Calculated properties

At the PBEsol level, LaLu2AlO6 [R3] shows an average volume per atom of 13.0 Å3/atom.